Sb2Ge3O9, sheet, +1.5% uniaxial strain in its plane, at right angles to a shortest lattice vector by LAK -> ionization potential 6.67 eV
zinc-blende tin carbide [F-43m] by RPBE -> volume per atom 17.1 Å^3/atom
copper tantalum selenide (Cu3TaSe4) [P-43m] by DFT (PBE) -> modulus of rigidity (Hill average) 21.26 GPa, isotropic Young's modulus in the Voigt–Reuss–Hill (VRH) scheme 52.46 GPa, c11 71.14 GPa, c12 13.68 GPa, c44 17.35 GPa
Li3Al5 [P2/m] by optB88-vdW (remark: doubtful) -> average DOS within approximately ±0.2 eV of the Fermi level 0.376 states/eV per atom